With PET-OMat-S (machine-learned potential), we obtain for V2ZrS in Cmcm, no. 63 (on the lattice of ZrTi2S) a K_0 of 102 GPa.